First-principles data

a w-Al0.67Sc0.33N(0001) capacitor (Pt(111) electrodes, shorted, V = 0) (8 cation planes thick, ordered alloy with zigzag chains of the rarer cation, at +1% biaxial strain, fcc Pt strained to fit the film, abrupt single-domain model) was studied in spin-polarized r2SCAN+rVV10 on geometries relaxed without spin (remark: the same calculation in r2SCAN+rVV10 missed its lab check; includes any change in the interface's bonding), where its ΔΦ_B for electrons (P away from electrode − P toward electrode) equals -0.20 eV.

Within PBEsol with a finer k-mesh on r2SCAN+rVV10 geometries, an orthorhombic (Pca2_1) Hf0.5Zr0.5O2(001) ferroelectric capacitor with W(110) electrodes at zero bias (8 cation planes thick, ordered alloy, bcc W strained to fit the film, abrupt single-domain model, polarization counted from cubic fluorite, with 1/2 O added and 1/2 H added for each outermost cation at its top interface, at the bottom electrode) (remark: the same calculation in r2SCAN+rVV10 missed its lab check; includes any change in the interface's bonding) is found to have a ΔΦ_B for electrons (P away from electrode − P toward electrode) of -0.45 eV.

Within PBEsol with a finer k-mesh on r2SCAN+rVV10 geometries, a shorted capacitor of polar (Pca21) Hf0.5Zr0.5O2 (001) between Ti-ended TiN(111) electrodes (8 cation planes thick, ordered alloy, rock-salt TiN strained to fit the film, abrupt single-domain model, polarization counted from cubic fluorite, with 1/2 H added for each outermost cation at its top interface, at the top electrode) (remark: the same calculation in r2SCAN+rVV10 missed its lab check; includes any change in the interface's bonding) is found to have a ΔΦ_B for electrons (P away from electrode − P toward electrode) of -0.43 eV.

a ferroelectric o-phase (Pca21) ZrO2 (001) layer between two grounded Ti-terminated TiN (111) contacts (8 cation planes thick, rock-salt TiN strained to fit the film, abrupt single-domain model, polarization counted from cubic fluorite, with 1/2 O removed for each outermost cation at its top interface, at the top electrode) was studied in RPBE on r2SCAN+rVV10 geometries (remark: the same calculation in r2SCAN+rVV10 missed its lab check; a band edge is near the Fermi level in r2SCAN+rVV10, so carriers may spill into the film; electrons in the film probably pin an interface's barrier; includes any change in the interface's bonding), where its ΔΦ_B for electrons (P away from electrode − P toward electrode) equals 0.52 eV.

a shorted capacitor of polar (Pca21) ZrO2 (001) between W(110) electrodes (8 cation planes thick, bcc W strained to fit the film, abrupt single-domain model, polarization counted from cubic fluorite, with 1/2 O removed for each outermost cation at its top interface, at the bottom electrode) was studied in LDA on r2SCAN+rVV10 geometries (remark: the same calculation in r2SCAN+rVV10 missed its lab check; includes any change in the interface's bonding), where its ΔΦ_B for electrons (P away from electrode − P toward electrode) equals -0.32 eV.

a shorted capacitor of polar (Pca21) Hf0.5Zr0.5O2 (001) between O-ended RuO2(100) electrodes (8 cation planes thick, ordered alloy, rutile RuO2 strained to fit the film, abrupt single-domain model, polarization counted from cubic fluorite, with 1/2 N added for each outermost cation at its top interface, at the top electrode) was studied in PBEsol with a finer k-mesh on r2SCAN+rVV10 geometries (remark: the same calculation in r2SCAN+rVV10 missed its lab check; sensitive to spin; includes any change in the interface's bonding), where its ΔΦ_B for electrons (P away from electrode − P toward electrode) equals 0.02 eV.

Within LDA on r2SCAN+rVV10 geometries, an MFM capacitor at 0 V (ferroelectric: tetragonal P4mm PbTiO3 (001), both electrodes: Pt (001)) (17 cation planes thick, ending in PbO, fcc Pt strained to fit the film, abrupt single-domain model, with Ba in place of all the outermost cations at its top interface, at the bottom electrode) (remark: the same calculation in r2SCAN+rVV10 missed its lab check; carriers spilled into the film in r2SCAN+rVV10, so barriers and fields reflect a pinned band edge, not the interface; includes any change in the interface's bonding) is found to have a ΔΦ_B for electrons (P away from electrode − P toward electrode) of 0.25 eV.

a shorted capacitor of wurtzite Al0.67Sc0.33N (0001) between Mo(110) electrodes (8 cation planes thick, ordered alloy with zigzag chains of the rarer cation, bcc Mo strained to fit the film, abrupt single-domain model, with Al in place of all the outermost cations at its top interface, at the bottom electrode) was studied in LDA on r2SCAN+rVV10 geometries (remark: the same calculation in r2SCAN+rVV10 missed its lab check; includes any change in the interface's bonding), where its ΔΦ_B for electrons (P away from electrode − P toward electrode) equals -0.47 eV.

Within TASK on r2SCAN+rVV10 geometries, a ferroelectric o-phase (Pca21) Hf0.5Zr0.5O2 (001) layer between two grounded Ta-terminated TaN (111) contacts (8 cation planes thick, ordered alloy, rock-salt TaN strained to fit the film, abrupt single-domain model, polarization counted from cubic fluorite, with 1 O removed for each outermost cation at its top interface, at the bottom electrode) (remark: the same calculation in r2SCAN+rVV10 missed its lab check; an electrode reconstructed; includes any change in the interface's bonding) is found to have a ΔΦ_B for electrons (P away from electrode − P toward electrode) of -0.98 eV.

Within r2SCAN+rVV10, a shorted capacitor of polar (Pca21) Hf0.5Zr0.5O2 (001) between Mo(110) electrodes (8 cation planes thick, ordered alloy, at -2% biaxial strain, bcc Mo strained to fit the film, abrupt single-domain model, polarization counted from cubic fluorite) (remark: this method missed its lab check; includes any change in the interface's bonding) is found to have a ΔΦ_B for electrons (P away from electrode − P toward electrode) of -0.26 eV and an effective screening length λ of -0.018 Å.

a shorted VN/PbTiO3/VN ferroelectric capacitor (tetragonal P4mm film, all layers (001)-oriented) (16 cation planes thick, ending in TiO2 below and PbO above, rock-salt VN strained to fit the film, abrupt single-domain model, at the top electrode) was studied in spin-polarized r2SCAN+rVV10 on geometries relaxed without spin (remark: the same calculation in r2SCAN+rVV10 missed its lab check; the electrode is strained by up to 5.3%; sensitive to spin; carriers spilled into the film in r2SCAN+rVV10, so barriers and fields reflect a pinned band edge, not the interface; electrons in the film probably pin an interface's barrier; sensitive to the k-mesh; includes any change in the interface's bonding), where its ΔΦ_B for electrons (P away from electrode − P toward electrode) equals -0.02 eV.

a shorted capacitor of wurtzite Ga0.67Sc0.33N (0001) between Ru-ended RuAl(001) electrodes (8 cation planes thick, ordered alloy with zigzag chains of the rarer cation, CsCl-type RuAl strained to fit the film, single domain) was studied in PBEsol with a finer k-mesh on r2SCAN+rVV10 geometries (remark: the same calculation in r2SCAN+rVV10 missed its lab check; an interface reacted; includes any change in the interface's bonding), where its ΔΦ_B for electrons (P away from electrode − P toward electrode) equals 0.50 eV.

Within RPBE on r2SCAN+rVV10 geometries, a shorted capacitor of wurtzite Al0.67Sc0.33N (0001) on Pt(111) and under Hf-ended HfN(111) (8 cation planes thick, ordered alloy with zigzag chains of the rarer cation, fcc Pt and rock-salt HfN strained to fit the film, abrupt single-domain model, at the top electrode) (remark: the same calculation in r2SCAN+rVV10 missed its lab check; a band edge may be pinned at the Fermi level; includes any change in the interface's bonding) is found to have a ΔΦ_B for electrons (P away from electrode − P toward electrode) of 0.53 eV.

Within PBEsol on r2SCAN+rVV10 geometries, an orthorhombic (Pca2_1) ZrO2(111) ferroelectric capacitor with Ru(0001) electrodes at zero bias (6 cation planes thick, hcp Ru strained to fit the film, abrupt single-domain model, polarization counted from cubic fluorite, with 1 O removed for each outermost cation at its top interface, at the bottom electrode) (remark: the same calculation in r2SCAN+rVV10 missed its lab check; includes any change in the interface's bonding) is found to have a ΔΦ_B for electrons (P away from electrode − P toward electrode) of -0.25 eV.